Calculated properties

Crystal  Theory  Remark  Result
exchange reaction Al(C2H5)(CH3)Cl(g) + Zn(C2H5)2(g) → Al(C2H5)2Cl(g) + Zn(C2H5)(CH3)(g)  PBE0-D3(BJ)//ωB97X-D3(BJ)  not checked against measurements  reaction enthalpy ΔHr (298 K) -2.9 kJ mol⁻¹
CH3CH2CHCH2(ads) on Ir(100)  detailed balance with unit sticking on RPBE//rev-vdW-DF2  the same calculation in rev-vdW-DF2 missed its lab check on binding energies  log10 of the desorption rate constant in s⁻¹ at 200 °C 11.6; log10 of the desorption rate constant in s⁻¹ at 300 °C 12.7; log10 of the desorption rate constant in s⁻¹ at 400 °C 13.4